[r²SCAN] monoclinic Ni7Rh4H4 (space group C2/m): largest atom-resolved magnetic moment = 0.85 Bohr magnetons, volume magnetization μ_0M = 0.63 T, abs((N_↑ − N_↓)/(N_↑ + N_↓)) at E_F = 70 %, energy change from FM to the most stable non-FM ordering = 67 meV per magnetic atom
[r²SCAN] Rb5K5Cd3O8 (space group Cm): high-frequency dielectric constant ε_∞ (r2SCAN) = 3.47
[r2SCAN+U+rVV10] FeIrBr6 (space group P-31c): largest atom-resolved magnetic moment = 3.98 Bohr magnetons, volume magnetization μ_0M = 0.00 T, energy change from FM to the most stable non-FM ordering = -9 meV per magnetic atom
[r²SCAN] tetragonal Ba2AgTaO6 (space group I4/mmm): ρ = 7.68 g/cc, E_compound − E_competing phases = 70 meV per atom, cohesive energy = 5.64 eV/atom, density of states at the Fermi energy = 0.25 per eV per atom
[r²SCAN] hexagonal Lu3Ni3Al3H2 (space group P-62m): ρ = 8.31 g/cc, E_compound − E_competing phases = 58 meV per atom, cohesive energy = 4.47 eV/atom, density of states at the Fermi energy = 0.56 per eV per atom
[r2SCAN+rVV10] PtBrCl (space group P-1): formation energy from the elements = -0.4 eV/atom
[HSE06] orthorhombic LuYBr6 (space group Amm2): theoretical band gap = 3.8 eV
[r²SCAN] trigonal Co7Pt (space group P-3m1): atomic volume = 11 Å³/atom
[HSE06] orthorhombic RbLu2F7 (space group Pmmn): theoretical direct gap E_g^dir = 9.20 eV
[r²SCAN] tetragonal YThN2 (space group I4_1/amd): compression modulus = 175 GPa
[r²SCAN] tetragonal CsTaF6 (space group P4_2/mcm): formation energy from the elements = -3.5 eV/atom
[r2SCAN+rVV10] cubic GdAs (space group Fm-3m): formation energy from the elements = -1.8 eV/atom [experiment: formation enthalpy = -1.61 eV/atom (NaCl structure)]